crystal & functional & E$_{rel}$ (start = 0) [eV] \\
\hline
Si: the Si(001) surface with 2 F and 2 O added, structure ec1e0a & PBEsol & -0.36 \\